{"compound": "NpBa3P2N6", "space_group": "P-3m1", "method": "r²SCAN", "cell volume per atom [Å³/atom]": 17}